Relaxed structures from a DFT study of interstitial Ta in BiSbTe3 (P2/m)

They can include metastable forms and reference structures, such as a clean host or a free molecule. Learned potentials proposed many of the starting structures, and made any amorphous part.

A periodic cell (Bi10Sb10TaTe30, charge +1, atomic moments summing to 1.3 μB), relaxed in r2SCAN+rVV10:
51
Lattice="-7.5259 8.6777 0.0044 5.0161 4.3389 10.3884 2.5098 8.6777 -10.3928" pbc="T T T"
Te 2.426 8.847 -10.242
Sb 1.335 10.854 -8.391
Bi -2.453 13.029 -8.076
Te 0.133 8.648 -6.69
Te 3.767 10.815 -6.638
Te 0.125 13.09 -6.53
Te -3.807 15.214 -6.533
Te -1.103 6.534 -3.838
Te 2.476 12.909 -3.758
Te -1.238 15.149 -3.794
Te 2.48 8.647 -3.668
Te -1.178 10.792 -3.74
Te -5.069 13 -3.673
Bi 5.035 12.985 -2.063
Sb 1.115 14.842 -2.11
Sb 1.324 6.497 -1.971
Bi -2.466 8.585 -2.037
Sb 1.254 10.72 -1.959
Sb -6.192 10.795 -1.971
Bi -2.501 12.934 -2.023
Bi -2.431 17.315 -2.005
Te -3.779 6.387 0.002
Te 0.033 8.645 0.006
Te -3.714 10.775 -0.005
Te 3.828 10.83 0.003
Te 0.02 12.941 0.022
Te -3.692 15.146 0.02
Te 3.786 15.249 -0.012
Te 0.105 17.326 0.022
Te 0.075 4.325 0.089
Bi 2.562 4.31 2.014
Bi -5.031 8.655 2.04
Bi 2.539 8.666 2.005
Sb -1.183 10.858 2.016
Sb 6.323 10.885 2.015
Bi 2.561 13.046 2.017
Sb -1.177 15.16 2.036
Sb -1.229 6.465 2.109
Te 1.284 6.442 3.74
Te 5.153 8.639 3.665
Te -2.461 8.674 3.698
Te 1.291 10.873 3.722
Te -2.343 12.984 3.701
Te 1.262 15.109 3.85
Te 0.06 8.656 6.243
Te 3.919 6.39 6.553
Te -3.721 10.801 6.616
Te -0.038 12.989 6.715
Bi 2.903 8.617 8.224
Sb -1.434 11.046 8.483
Ta -0.021 8.615 8.781

A periodic cell (Bi10Sb10TaTe30, charge -1), relaxed in r2SCAN+rVV10:
51
Lattice="-7.5259 8.6777 0.0044 5.0161 4.3389 10.3884 2.5098 8.6777 -10.3928" pbc="T T T"
Sb 1.238 10.842 -8.424
Bi -2.511 13.085 -8.406
Te 0.093 8.658 -6.753
Te 0.05 12.956 -6.741
Te 3.677 10.947 -6.553
Te -3.881 15.114 -6.606
Te -1.133 6.508 -3.838
Te -1.271 10.884 -3.837
Te 2.403 8.704 -3.68
Te -5.139 13.019 -3.67
Te 2.295 13.002 -3.716
Te -1.323 15.09 -3.716
Bi -2.54 8.647 -2.285
Bi 5.045 12.995 -2.061
Sb 1.222 6.464 -1.993
Sb -6.312 10.813 -1.976
Sb 1.208 10.878 -2.014
Bi -2.545 12.95 -2
Sb 1.221 15.116 -2.026
Bi -2.521 17.33 -2.028
Te 7.392 12.964 -0.182
Te 0.153 4.143 -0.143
Te 3.694 10.857 -0.067
Te 0.077 13.192 -0.145
Te 3.761 15.235 -0.067
Te 3.753 6.51 -0.003
Te -3.706 6.62 0.024
Te -0.105 8.675 0.023
Te 0.009 17.377 -0.045
Te -3.709 10.727 0.076
Ta -2.461 8.669 1.813
Sb -1.044 6.276 1.926
Sb 6.269 10.824 1.911
Bi 2.454 8.711 2.005
Sb -1.086 11.096 2.004
Bi 2.517 13.064 1.975
Sb -1.225 15.269 1.972
Bi 2.556 4.331 2.071
Bi -5.345 8.709 2.089
Te 5.083 8.694 3.64
Te -2.417 13.051 3.745
Te 1.221 15.211 3.716
Te 1.275 6.518 3.77
Te 1.302 10.883 3.755
Te -2.426 8.541 4.315
Te -0.063 12.953 6.496
Te 3.839 6.532 6.647
Te 0.12 8.755 6.628
Te -3.73 10.858 6.596
Sb -1.206 10.84 8.213
Bi 2.556 8.69 8.368

A periodic cell (Bi10Sb10TaTe30, charge -1), relaxed in r2SCAN+rVV10:
51
Lattice="-7.5259 8.6777 0.0044 5.0161 4.3389 10.3884 2.5098 8.6777 -10.3928" pbc="T T T"
Sb 1.289 10.838 -8.408
Bi -2.482 12.965 -8.347
Te 0.177 8.689 -6.727
Te 3.756 10.812 -6.636
Te 0.14 12.93 -6.632
Te -3.801 15.147 -6.641
Te -1.382 6.544 -4.362
Te -1.116 10.87 -3.774
Te 2.489 8.738 -3.727
Te -5.07 12.908 -3.726
Te -1.228 15.155 -3.707
Te 2.427 13.007 -3.649
Sb 1.572 6.471 -2.035
Bi -2.66 8.942 -1.991
Sb 1.235 10.74 -1.96
Sb -6.342 10.824 -2.008
Bi 5.024 12.917 -2.019
Bi -2.459 12.965 -2.011
Bi -2.489 17.345 -1.963
Ta -1.194 6.48 -1.85
Sb 1.216 15.085 -1.942
Te -0.039 4.432 -0.069
Te -0.052 8.547 -0.054
Te -3.61 6.478 -0.049
Te -0.005 21.648 0.009
Te 3.745 10.789 0.053
Te -3.948 11.005 0.135
Te -0.001 12.912 0.076
Te 0.05 17.309 0.06
Te 3.673 14.962 0.159
Te -3.564 15.176 0.191
Bi -5.016 8.665 2.021
Sb -1.311 10.832 1.981
Sb 6.29 10.817 1.961
Sb -1.261 15.168 1.984
Bi 2.478 4.364 2.055
Bi 2.434 8.644 2.123
Bi 2.493 13.019 2.153
Sb -1.218 6.498 2.284
Te 5.092 8.608 3.688
Te -2.444 12.937 3.674
Te -2.518 8.618 3.779
Te 0.983 10.742 3.779
Te 1.386 15.201 3.855
Te 1.196 6.536 3.957
Te 3.82 6.403 6.559
Te -0.178 8.622 6.725
Te -3.702 10.782 6.671
Te -0.145 12.978 6.708
Bi 2.36 8.34 8.365
Sb -1.221 10.79 8.422

A periodic cell (Bi20Sb20TaTe60, charge -1), relaxed in r2SCAN+rVV10:
101
Lattice="10.0357 4.3389 -10.3972 -2.5098 13.0166 10.3928 12.5419 4.3389 10.384" pbc="T T T"
Te 10.042 4.369 -10.362
Te 7.636 4.362 -6.671
Te 11.232 6.532 -6.627
Te 6.354 6.53 -3.703
Te 13.861 6.549 -3.718
Te 9.976 4.38 -3.647
Te 9.984 8.704 -3.622
Bi 5.058 4.344 -2.005
Sb 16.311 6.511 -1.971
Sb 8.782 6.517 -1.923
Bi 12.549 8.677 -1.944
Sb 8.781 10.846 -1.921
Te 3.759 2.194 0.037
Te 15.076 8.659 0.044
Te 11.299 10.854 0.045
Te 7.518 13.029 0.041
Te 11.297 15.202 0.03
Te 7.539 4.373 0.051
Te 11.287 6.524 0.051
Te 7.545 8.69 0.057
Te 3.988 6.512 0.185
Te 18.741 10.701 0.168
Bi 2.491 4.369 2.025
Sb 13.849 6.479 2.02
Bi 2.473 8.669 2.022
Sb 13.839 10.842 1.996
Sb 6.222 10.854 1.961
Sb 21.329 10.851 2.004
Bi 17.589 13.025 2.015
Sb 6.287 15.191 2.018
Sb 13.852 15.21 2.001
Sb 6.259 6.516 2.055
Bi 17.575 8.685 2.115
Bi 10.016 13.016 2.054
Bi 10.032 17.381 2.061
Bi 9.988 4.381 2.155
Bi 9.99 8.619 2.171
Te 5.054 4.323 3.7
Te 12.692 8.634 3.684
Te 5.012 8.704 3.679
Te 8.574 10.883 3.729
Te 5.055 13.027 3.693
Te 12.639 13.044 3.672
Te 16.273 15.198 3.74
Te 12.63 17.367 3.7
Te 16.193 6.403 3.832
Te 1.212 6.512 3.832
Te 16.266 10.883 3.769
Te 20.127 12.994 3.759
Te 8.72 15.197 3.774
Te 8.811 6.605 3.991
Te 11.202 10.815 6.025
Te 11.452 6.422 6.546
Te 11.385 15.291 6.547
Te 15.054 8.636 6.65
Te 15.051 13.08 6.639
Te 7.47 4.362 6.727
Te 3.816 6.514 6.692
Te 7.337 8.714 6.652
Te 3.804 10.861 6.68
Te 7.379 13.064 6.666
Te 3.821 15.212 6.665
Te 18.896 15.201 6.688
Te 15.003 17.38 6.721
Te -0.055 8.695 6.77
Bi 9.878 8.358 8.297
Bi 9.902 13.33 8.34
Sb 13.763 15.16 8.345
Bi 10.077 4.32 8.363
Sb 6.22 6.521 8.404
Sb 13.785 6.538 8.355
Bi 2.51 8.676 8.431
Sb 6.28 10.869 8.369
Sb 14.109 10.861 8.369
Bi 2.513 13.012 8.387
Bi 17.589 13.057 8.392
Sb 6.23 15.225 8.421
Bi 10.066 17.4 8.378
Bi 17.553 17.355 8.412
Ta 11.332 10.834 8.535
Sb -1.245 10.858 8.455
Te 12.492 8.751 10.309
Te 8.903 10.852 10.306
Te 12.489 12.918 10.296
Te 5.051 8.701 10.416
Te 5.034 13.044 10.408
Te 16.232 15.174 10.367
Te 12.548 17.315 10.384
Te 16.3 19.531 10.413
Te 8.669 15.384 10.562
Bi 7.541 13.046 12.393
Sb 3.764 15.194 12.381
Sb 11.248 15.198 12.384
Bi 15.006 17.361 12.475
Sb 11.306 10.849 12.602
Te 10.075 13.014 14.139
Te 13.706 15.147 14.139
Te 10.127 17.282 14.09
Te 6.195 15.156 14.154
Te 8.853 15.17 17.08
Te 12.489 17.331 17.123

A periodic cell (Bi10Sb10TaTe30, charge -1), relaxed in r2SCAN+rVV10 with forces of up to 0.17 eV/Å left:
51
Lattice="-7.5259 8.6777 0.0044 5.0161 4.3389 10.3884 2.5098 8.6777 -10.3928" pbc="T T T"
Te 2.5 8.736 -10.084
Sb 1.259 11.085 -8.403
Bi -2.539 13.032 -8.416
Ta 1.91 8.797 -7
Te -0.003 13.094 -6.657
Te -3.599 15.335 -6.548
Te -0.531 8.593 -6.212
Te 2.315 8.628 -4.158
Te -1.199 10.913 -3.776
Te 2.51 12.952 -3.829
Te -1.103 15.242 -3.77
Te -1.346 6.364 -3.741
Te -5.154 12.913 -3.715
Sb 1.315 10.8 -2.322
Bi -2.513 17.357 -2.211
Sb 1.186 6.35 -2.044
Bi -2.445 8.648 -2.018
Sb -6.263 10.841 -2.011
Bi 4.99 12.986 -2.025
Bi -2.435 13.068 -2.023
Sb 1.262 15.239 -1.919
Te -0.018 17.227 -0.192
Te 0.107 4.465 -0.143
Te 3.719 6.531 -0.094
Te -3.735 10.898 -0.094
Te 0.002 12.962 -0.134
Te -3.681 6.511 0.03
Te 0.038 8.646 -0.03
Te 3.859 10.847 0.091
Te 3.802 15.157 0.176
Sb -1.182 10.837 1.879
Sb -1.278 15.155 1.913
Bi 2.533 4.359 1.974
Sb -1.182 6.553 1.98
Bi 2.535 8.685 2.043
Bi -4.808 8.759 2.025
Sb 6.354 10.739 1.956
Bi 2.429 12.987 1.962
Te -2.404 12.982 3.612
Te 5.091 8.57 3.693
Te -2.246 8.699 3.669
Te 1.159 10.806 3.716
Te 1.134 15.193 3.665
Te 1.244 6.481 3.76
Te 1.549 2.106 3.892
Te 3.73 6.477 6.629
Te -3.598 10.921 6.691
Te -0.067 13.016 6.714
Te -0.114 8.796 6.79
Bi 2.5 8.607 8.414
Sb -1.227 10.882 8.502

A periodic cell (Bi20Sb20TaTe60, charge +5), relaxed in r2SCAN+rVV10:
101
Lattice="10.0357 4.3389 -10.3972 -2.5098 13.0166 10.3928 12.5419 4.3389 10.384" pbc="T T T"
Te 7.59 4.336 -6.671
Te 11.205 6.494 -6.614
Te 13.856 6.557 -3.775
Te 9.969 4.36 -3.714
Te 6.33 6.496 -3.734
Te 9.942 8.694 -3.686
Sb 16.315 6.549 -2.085
Bi 4.997 4.313 -2.047
Sb 8.768 6.514 -1.997
Bi 12.504 8.711 -2.019
Sb 8.676 10.774 -1.968
Te 7.53 8.711 -0.051
Te 3.75 2.157 -0.001
Te 7.519 4.355 0.019
Te 3.75 6.507 0.041
Te 11.297 6.508 0.002
Te 15.046 8.691 0.025
Te 22.55 8.717 0.012
Te 11.268 10.881 -0.023
Te 7.515 13.02 0.021
Te 11.287 15.192 0.014
Sb 13.89 6.686 1.91
Bi 2.512 4.277 2.034
Bi 9.896 4.339 1.994
Sb 6.265 6.477 2.026
Bi 2.499 8.562 2.007
Bi 10.046 8.694 1.988
Bi 17.576 8.728 2.038
Sb 6.259 10.829 2.038
Sb 21.325 10.812 2.044
Sb 13.792 10.899 1.974
Bi 17.549 13.046 2.024
Sb 6.287 15.181 2.037
Sb 13.776 15.188 2.045
Bi 10.004 12.997 2.074
Bi 10.009 17.344 2.068
Te 5.075 4.328 3.699
Te 1.191 6.462 3.741
Te 8.704 6.515 3.743
Te 16.259 6.565 3.738
Te 5.072 8.667 3.689
Te 12.622 8.722 3.653
Te 16.232 10.885 3.724
Te 5.073 13.016 3.693
Te 12.597 13.019 3.707
Te 20.123 12.994 3.664
Te 16.215 15.192 3.725
Te 12.592 17.348 3.705
Te 8.7 10.822 3.758
Te 8.712 15.178 3.781
Te 3.802 6.538 6.629
Te 11.324 6.558 6.617
Te 3.872 10.88 6.634
Te 11.337 10.872 6.604
Te 18.84 15.144 6.631
Te 11.346 15.215 6.599
Te 7.463 4.35 6.709
Te 7.46 8.705 6.689
Te 14.962 8.7 6.693
Te -0.179 8.907 6.688
Te 7.459 13.038 6.673
Te 14.976 13.024 6.671
Te 3.844 15.186 6.664
Te 14.999 17.369 6.684
Bi 2.562 8.726 8.338
Sb 13.772 10.847 8.301
Bi 10.03 13.034 8.294
Sb 6.249 15.198 8.319
Sb 13.795 15.202 8.32
Bi 10.04 17.407 8.287
Bi 10.057 4.443 8.373
Sb 13.72 6.462 8.354
Sb 6.243 6.592 8.36
Bi 10.009 8.732 8.369
Sb 6.281 10.878 8.412
Bi 2.504 12.953 8.365
Bi 17.546 12.981 8.357
Bi 17.57 17.268 8.39
Sb -1.282 10.831 8.667
Te 8.775 6.512 10.331
Te 4.987 8.694 10.33
Te 12.538 8.663 10.387
Te 8.788 10.876 10.383
Te 4.995 13.019 10.376
Te 12.535 13.007 10.42
Te 8.794 15.202 10.425
Te 16.295 15.209 10.361
Te 12.537 17.375 10.415
Te 16.32 19.541 10.388
Sb 11.318 15.214 11.963
Sb 11.375 10.692 12.289
Bi 7.39 13.059 12.372
Sb 3.712 15.175 12.38
Bi 15.094 17.484 12.353
Te 10.031 12.901 14.126
Te 6.148 15.183 14.131
Te 13.804 15.214 14.211
Te 10.054 17.398 14.152
Ta 11.195 15.127 15.079
Te 9.008 15.184 17.04
Te 12.411 17.253 17.076

A periodic cell (Bi10Sb10TaTe30, charge +5), relaxed in r2SCAN+rVV10 with forces of up to 0.15 eV/Å left:
51
Lattice="-7.5259 8.6777 0.0044 5.0161 4.3389 10.3884 2.5098 8.6777 -10.3928" pbc="T T T"
Bi -2.626 12.977 -8.698
Sb 1.415 10.602 -8.518
Te -0.023 13.022 -6.77
Te 0.151 8.592 -6.706
Te 3.718 10.768 -6.636
Te -3.749 15.029 -6.626
Ta -2.133 13.093 -5.175
Te -1.209 6.515 -3.783
Te -1.291 10.92 -3.751
Te 2.498 13.05 -3.759
Te 2.34 8.782 -3.72
Te -1.268 15.174 -3.725
Te -4.922 13.021 -3.638
Sb 1.298 11.009 -2.063
Bi 5.173 13.02 -2.111
Sb 1.17 6.591 -2.033
Bi -2.656 8.554 -1.999
Sb -6.247 10.766 -1.986
Sb 1.439 15.112 -1.986
Bi -2.699 17.46 -1.973
Bi -2.591 13.002 -1.622
Te -3.733 6.537 -0.071
Te 3.78 15.134 -0.059
Te -0.115 17.325 -0.074
Te 0.029 4.326 -0.022
Te -7.464 8.682 0.002
Te 0.015 8.665 -0.035
Te 3.748 10.886 0.001
Te 3.732 6.547 0.091
Te -3.792 10.766 0.068
Te 0.07 13.029 0.073
Sb -1.145 6.718 1.847
Sb 6.194 10.707 1.926
Sb -1.386 15.21 1.914
Bi 2.426 4.318 2.088
Bi -4.882 8.636 2.133
Bi 2.421 8.741 2.141
Sb -1.194 10.968 2.084
Bi 2.556 13.087 2.162
Te -2.333 8.688 3.723
Te 5.075 8.661 3.69
Te -2.435 13.032 3.709
Te 1.169 6.507 3.764
Te 1.217 10.905 3.843
Te 1.274 15.356 3.76
Te 3.882 6.514 6.574
Te -3.76 10.786 6.588
Te -0.032 8.615 6.663
Te -0.131 12.963 6.658
Sb -1.28 10.705 8.231
Bi 2.631 8.644 8.334

A periodic cell (Bi20Sb20TaTe60, charge +5), relaxed in r2SCAN+rVV10:
101
Lattice="10.0357 4.3389 -10.3972 -2.5098 13.0166 10.3928 12.5419 4.3389 10.384" pbc="T T T"
Te 7.595 4.333 -6.747
Te 11.348 6.36 -6.697
Te 6.413 6.551 -3.822
Te 10.205 4.34 -3.705
Te 13.796 6.439 -3.675
Te 10.008 8.737 -3.721
Bi 5.096 4.389 -2.136
Sb 8.818 6.682 -2.056
Sb 8.76 10.921 -2.004
Bi 12.476 8.742 -1.905
Te 3.808 2.209 -0.116
Te 7.578 8.661 -0.083
Te 7.556 4.327 0.022
Te 3.795 6.503 -0.01
Te 15.049 8.653 0.011
Te 18.844 10.842 0.028
Te 11.282 10.863 -0.014
Te 7.554 13.026 -0.044
Te 15.053 12.992 0.035
Te 11.248 6.545 0.065
Bi 10.008 17.389 1.597
Sb 6.347 2.355 1.836
Sb 21.199 10.827 1.833
Bi 2.594 4.38 1.933
Sb 13.852 14.953 1.89
Sb 6.248 15.261 1.93
Sb 6.314 6.561 1.976
Bi 17.52 8.646 2.039
Bi 2.514 8.656 2.038
Sb 13.833 10.739 1.972
Sb 6.35 10.901 2.047
Bi 10.101 13.073 2.004
Bi 10.029 4.332 2.141
Sb 13.825 6.486 2.05
Bi 10.031 8.7 2.111
Bi 17.557 12.959 2.077
Te 5.121 4.381 3.624
Te 20.167 12.967 3.638
Te 12.423 17.345 3.637
Te 1.206 6.455 3.702
Te 5.105 8.691 3.672
Te 12.614 8.663 3.725
Te 5.14 13.033 3.666
Te 12.632 12.977 3.667
Te 8.788 15.3 3.697
Te 8.702 6.531 3.786
Te 16.248 6.483 3.792
Te 16.22 10.809 3.76
Te 8.729 10.911 3.759
Te 16.192 15.117 3.764
Ta 10.219 17.416 5.192
Te 3.826 6.448 6.601
Te 11.361 6.538 6.566
Te -0.055 8.688 6.637
Te 3.862 10.833 6.571
Te 3.908 15.201 6.591
Te 18.91 15.21 6.594
Te 7.427 4.294 6.657
Te 7.474 8.653 6.676
Te 15.019 8.731 6.661
Te 11.359 10.891 6.66
Te 7.471 12.961 6.716
Te 14.996 13.048 6.716
Te 11.249 15.316 6.671
Te 15.018 17.341 6.721
Bi 10.04 4.346 8.227
Sb 6.24 6.431 8.234
Bi 2.525 8.678 8.25
Bi 2.557 13.035 8.239
Sb 13.813 6.553 8.271
Bi 10.073 8.678 8.327
Sb -1.254 10.868 8.292
Bi 17.615 13.039 8.297
Bi 17.648 17.368 8.336
Sb 6.253 10.81 8.363
Sb 13.785 10.864 8.416
Sb 6.261 15.031 8.441
Bi 9.98 12.935 8.476
Sb 13.951 15.179 8.494
Sb 13.867 19.389 8.479
Bi 9.971 17.317 8.758
Te 12.479 4.334 10.276
Te 1.302 10.806 10.297
Te 5.032 13.038 10.313
Te 16.309 15.176 10.325
Te 12.565 8.664 10.356
Te 8.769 10.831 10.367
Te 12.549 13.018 10.392
Te 16.325 19.529 10.377
Te 8.74 15.137 10.479
Te 12.62 17.352 10.451
Sb 11.338 10.808 12.32
Bi 7.468 12.944 12.49
Sb 11.293 15.117 12.486
Bi 15.039 17.342 12.487
Te 10.086 12.947 14.08
Te 6.151 15.163 14.138
Te 10.109 17.327 14.138
Te 13.749 15.143 14.172
Te 8.852 15.199 16.958
Te 12.497 17.378 17.007

A periodic cell (Bi10Sb10TaTe30, charge +5), relaxed in r2SCAN+rVV10 with forces of up to 0.12 eV/Å left:
51
Lattice="-7.5259 8.6777 0.0044 5.0161 4.3389 10.3884 2.5098 8.6777 -10.3928" pbc="T T T"
Sb 1.203 10.71 -8.386
Bi -2.408 12.986 -8.334
Te 0.046 8.655 -6.661
Te 0.154 12.923 -6.691
Te -3.74 15.275 -6.647
Te 3.759 10.782 -6.537
Ta -2.321 17.326 -5.439
Te -1.151 6.5 -3.799
Te -1.217 10.87 -3.784
Te -5.15 12.985 -3.735
Te 2.35 13.128 -3.707
Te -1.327 15.352 -3.679
Te -1.309 19.406 -3.694
Te 2.589 8.672 -3.639
Bi -2.41 8.649 -2.076
Sb -6.293 10.709 -2.144
Bi -2.642 12.957 -2.054
Bi 4.875 13.037 -2.061
Sb 1.273 6.441 -1.982
Sb 1.158 10.928 -2.029
Sb 1.286 15.343 -2.014
Bi -2.562 17.392 -1.662
Te -3.718 10.899 -0.079
Te 7.426 13.004 -0.064
Te 0.039 4.348 0.032
Te -3.755 6.473 -0.034
Te 0.009 8.674 -0.025
Te 0.004 12.996 -0.013
Te 3.755 15.181 0.006
Te 3.731 6.431 0.074
Te 3.719 10.92 0.1
Te 0.074 17.382 0.067
Bi -5.064 8.681 1.604
Sb -1.114 6.284 1.897
Sb 6.1 10.891 1.928
Sb -1.159 11.044 1.871
Bi 2.655 4.35 2.083
Bi 2.414 8.669 2.063
Bi 2.408 13.072 2.147
Sb -1.207 15.302 2.102
Te 1.214 6.446 3.746
Te -2.507 8.686 3.682
Te 5.069 8.703 3.701
Te -2.34 13.048 3.72
Te 1.155 10.84 3.775
Te 1.221 15.259 3.838
Te 3.776 6.46 6.588
Te -0.043 8.704 6.658
Te -0.061 12.962 6.658
Bi 2.646 8.663 8.295
Sb -1.162 10.774 8.413

A periodic cell (Bi10Sb10TaTe30, atomic moments summing to 0.7 μB), relaxed in r2SCAN+rVV10:
51
Lattice="-7.5259 8.6777 0.0044 5.0161 4.3389 10.3884 2.5098 8.6777 -10.3928" pbc="T T T"
Sb 1.296 10.892 -8.422
Bi -2.478 13.064 -8.428
Te 0.113 8.643 -6.752
Te 0.107 12.99 -6.735
Te 3.662 10.846 -6.569
Te -3.78 15.124 -6.582
Te -1.133 6.398 -3.878
Te -1.112 10.916 -3.863
Te -1.21 15.153 -3.756
Te 2.435 8.68 -3.695
Te -5.072 13.037 -3.701
Te 2.452 12.995 -3.69
Bi -2.136 8.643 -2.211
Sb 1.305 6.487 -2.005
Sb 1.291 10.854 -1.987
Sb -6.495 11.066 -1.971
Bi -2.497 12.932 -2.037
Bi 5.069 12.977 -2.046
Sb 1.222 15.1 -1.99
Bi -2.5 17.297 -2.029
Ta -5.036 8.687 -1.761
Te -3.797 6.609 -0.085
Te -7.424 8.666 -0.041
Te -3.812 10.731 -0.027
Te 3.81 10.825 -0.003
Te -0.016 12.972 0.011
Te -3.76 15.101 -0.009
Te 3.786 15.182 -0.032
Te -0.114 4.515 0.119
Te 0.052 8.68 0.072
Te -0.08 17.166 0.097
Bi 2.488 4.308 2.012
Sb -1.199 6.517 1.964
Bi 2.512 8.653 1.987
Sb 6.321 10.816 1.985
Bi 2.517 13.012 1.98
Sb -1.208 15.21 1.975
Sb -1.294 10.824 2.136
Bi -4.989 8.697 2.279
Te 1.213 6.477 3.724
Te 5.171 8.671 3.654
Te 1.248 10.787 3.732
Te -2.554 12.924 3.739
Te 1.291 15.256 3.671
Te -2.434 8.7 3.865
Te 0.055 13.084 6.106
Te 3.751 6.481 6.567
Te -0.093 8.626 6.628
Te -3.775 10.816 6.597
Bi 2.467 8.674 8.294
Sb -1.422 10.584 8.376

A periodic cell (Bi20Sb20TaTe60, atomic moments summing to 0.7 μB), relaxed in r2SCAN+rVV10:
101
Lattice="10.0357 4.3389 -10.3972 -2.5098 13.0166 10.3928 12.5419 4.3389 10.384" pbc="T T T"
Te 7.573 4.345 -6.679
Te 11.207 6.509 -6.64
Te 9.935 4.401 -3.708
Te 6.325 6.549 -3.73
Te 13.846 6.492 -3.71
Te 9.94 8.696 -3.641
Bi 4.988 4.369 -2.034
Sb 8.752 6.556 -1.965
Bi 12.533 8.657 -1.995
Sb 16.251 6.496 -1.93
Sb 8.744 10.847 -1.911
Te 3.772 2.203 0.003
Te 11.273 6.436 -0.005
Te 3.734 6.528 0.029
Te 22.56 8.701 0.005
Te 11.278 10.825 0.032
Te 18.78 10.872 0.023
Te 7.516 13.031 0.035
Te 11.302 15.201 0.021
Te 15.007 8.649 0.055
Te 7.485 8.689 0.058
Te 7.4 4.506 0.18
Te 14.941 12.855 0.177
Bi 2.465 4.339 2.016
Sb 6.288 6.467 2.047
Bi 10.056 8.606 2.039
Sb 13.823 10.868 2.017
Sb 21.309 10.86 2.014
Bi 10.007 13.004 2.028
Sb 6.246 15.189 2.024
Bi 10.036 17.392 2.005
Bi 9.978 4.306 2.057
Sb 13.748 6.503 2.067
Bi 2.522 8.698 2.128
Bi 17.521 8.682 2.066
Sb 6.236 10.802 2.098
Bi 17.516 13.025 2.053
Sb 13.785 15.141 2.055
Te 5.048 4.295 3.709
Te 8.763 10.755 3.731
Te 12.586 13.011 3.716
Te 20.112 13.018 3.701
Te 5.011 13.078 3.717
Te 8.736 15.244 3.71
Te 12.594 17.348 3.702
Te 1.154 6.488 3.772
Te 8.693 6.451 3.773
Te 16.19 6.51 3.778
Te 12.518 8.512 3.778
Te 5.032 8.824 3.838
Te 16.237 10.86 3.782
Te 16.202 15.143 3.851
Te 7.687 12.993 6.147
Te 11.42 10.757 6.572
Te 3.684 10.884 6.581
Te 3.745 15.213 6.582
Te 11.436 15.274 6.568
Te 3.794 6.503 6.667
Te 11.31 6.495 6.686
Te 7.434 8.62 6.688
Te 14.97 8.693 6.714
Te 14.986 13.027 6.745
Te 18.867 15.206 6.688
Te 7.421 4.33 6.758
Te -0.099 8.683 6.758
Te 14.985 17.375 6.756
Bi 10.389 13.022 8.236
Bi 10.015 4.349 8.42
Sb 6.237 6.47 8.419
Sb 13.75 6.506 8.426
Bi 2.457 8.68 8.37
Bi 9.993 8.701 8.36
Sb 6.008 10.62 8.378
Sb 13.832 10.84 8.436
Bi 2.494 13.034 8.36
Bi 17.564 13.029 8.406
Sb 13.815 15.229 8.445
Sb 6.048 15.429 8.398
Bi 9.99 17.31 8.359
Bi 17.565 17.361 8.418
Sb -1.293 10.853 8.467
Ta 7.458 13.008 8.654
Te 12.498 8.694 10.41
Te 8.692 10.932 10.353
Te 5.074 13.012 10.36
Te 8.7 15.082 10.357
Te 16.28 15.19 10.442
Te 12.485 17.32 10.401
Te 16.273 19.525 10.438
Te 12.602 13.001 10.455
Sb 11.29 10.86 12.408
Sb 3.751 15.215 12.426
Sb 11.275 15.154 12.43
Bi 14.986 17.369 12.423
Bi 7.473 13.004 12.636
Te 10.047 17.277 14.106
Te 10.087 12.991 14.157
Te 6.153 15.189 14.235
Te 13.662 15.201 14.168
Te 8.824 15.196 17.092
Te 12.439 17.379 17.131

A periodic cell (Bi10Sb10TaTe30, atomic moments summing to 0.7 μB), relaxed in r2SCAN+rVV10:
51
Lattice="-7.5259 8.6777 0.0044 5.0161 4.3389 10.3884 2.5098 8.6777 -10.3928" pbc="T T T"
Te 2.471 8.711 -10.079
Bi -2.469 12.954 -8.445
Sb 1.378 11.047 -8.281
Ta 1.941 8.73 -6.816
Te 0.033 13.096 -6.607
Te -3.64 15.251 -6.544
Te -0.545 8.62 -6.18
Te 2.339 8.642 -4.002
Te 2.504 12.968 -3.77
Te -1.121 15.229 -3.763
Te -1.302 6.371 -3.706
Te -1.194 10.924 -3.736
Te -5.147 12.908 -3.685
Sb 1.297 10.871 -2.15
Bi -2.515 17.379 -2.215
Sb 1.175 6.359 -1.987
Bi -2.436 8.662 -2.013
Sb -6.278 10.811 -1.984
Bi 4.991 12.965 -2.042
Bi -2.469 13.062 -2.031
Sb 1.239 15.242 -1.906
Te 0.09 4.46 -0.113
Te -3.743 10.881 -0.056
Te 0.01 12.969 -0.105
Te 0.006 17.235 -0.134
Te -3.717 6.519 0.03
Te 3.743 6.546 -0.041
Te 0.035 8.659 -0.011
Te 3.846 10.837 0.074
Te 3.857 15.151 0.184
Bi 2.579 4.446 1.916
Sb -1.206 10.837 1.943
Sb -1.198 6.544 2.03
Bi -4.876 8.745 1.98
Sb 6.408 10.724 2.045
Bi 2.438 12.963 1.956
Sb -1.248 15.195 1.999
Bi 2.535 8.703 2.052
Te 5.091 8.57 3.747
Te -2.322 8.702 3.698
Te 1.155 10.819 3.74
Te -2.411 12.994 3.655
Te 1.174 15.181 3.696
Te 1.444 2.187 3.845
Te 1.24 6.494 3.763
Te 3.752 6.476 6.649
Te -3.635 10.903 6.652
Te -0.068 13.012 6.722
Te -0.119 8.786 6.785
Bi 2.495 8.603 8.413
Sb -1.226 10.877 8.498
